At the MS1 level, a V_Se^0 center (site 4 of 7) in SnPt3SSe7 in P3m1 (supercell size: 36 atoms, reference: pure elements) (remark: doubtful: it includes the strain energy of another functional's geometry) shows a formation energy of 1.8 eV.